{"compound": "polar o-phase (Pca21) HfO₂ (100) film with 6 layers of metal ions and vacuum on both sides", "system": "polar c axis, coverage of 2 H₂O per 25 Å² on each face", "method": "LDA on r²SCAN+rVV10 geometries", "remark": "not checked against measurements", "energy relative to the bulk monoclinic (P21/c) phase and free H2O at 0 K [meV per cation]": -78.1, "energy of the crystal that it was cut from relative to the bulk monoclinic (P21/c) phase [meV per cation]": 48.6}
{"compound": "substrate-free Hf₀.₅Zr₀.₅O₂ film 5 cation layers thick, cut parallel to the (211) plane of the antipolar Pbca crystal", "system": "orientation given in the axes of a 10.0 × 5.2 × 5.1 Å cell, Hf planes alternating with Zr planes, 4 H₂O per surface, in-plane cell area 90 Å²", "method": "r²SCAN+rVV10", "remark": "not checked against measurements", "energy relative to the bulk monoclinic (P21/c) phase and free H2O at 0 K [meV per cation]": 157.0, "energy of the crystal that it was cut from relative to the bulk monoclinic (P21/c) phase [meV per cation]": 21.6}
{"compound": "free-standing ZrO₂ slab (parent phase: monoclinic P21/c, orientation: (111), cation layers: 3)", "system": "after adsorption of 4 H₂O per 49 Å² on each of the two surfaces", "method": "one-shot HSE06 on r²SCAN+rVV10 orbitals and geometries", "remark": "not checked against measurements", "energy relative to the bulk monoclinic (P21/c) phase and free H2O at 0 K [meV per cation]": -39.7}